Computed values

Formula	Space group	System	Functional	Result
Ba2Cu3AgO4	C2/m	+1% uniaxial strain along [010]	GGA-PBEsol	static dielectric constant 17.3
MgGa2SiN4	I-42m	+3% biaxial strain parallel to (001), zero out-of-plane strain	GW (G₀W₀@r2SCAN)	calculated Eg (direct) 4.080 eV
Li6OTe2	P-3m1	-	r²SCAN	calculated Eg (direct) 2.127 eV
BeNa2SnS4	I-4	-	GGA-PBEsol	E_f -0.90 eV atom⁻¹